First-principles data

r²SCAN+U predicts that a (110)-oriented ZnAlCrO$_{4}$ surface in Imma, #74 has a γ$_{surf}$ of 1.67 J/m2.

PBEsol predicts that a (101)-oriented ScTi$_{4}$Mn$_{2}$ surface in I4/mmm, #139 has a γ$_{surf}$ of 1.93 J/m2.

r2SCAN predicts that a (100)-oriented TaPtCu surface in Ama2, #40 has a γ$_{surf}$ of 1.88 J/m2.

r²SCAN+rVV10 gives the (100) surface of FrCsPtSb2 in Cmcm a γ$_{surf}$ of 0.33 J/m2.

r2SCAN gives a (100)-oriented FrRb$_{2}$As surface in Fm-3m, #225 (remark: perhaps lowered by a distortion) a γ$_{surf}$ of 0.17 J/m2.

r2SCAN gives a (310)-oriented RuOs$_{2}$O$_{6}$ surface in Pbcn, #60 a γ$_{surf}$ of 1.51 J/m2.

r2SCAN gives a (102)-oriented ZnPtS$_{2}$ surface in P4$_{2}$/mmc, #131 a γ$_{surf}$ of 0.81 J/m2.

r²SCAN+rVV10 predicts that a (021)-oriented C$_{19}$N surface in P-1, #2 has a γ$_{surf}$ of 4.20 J/m2.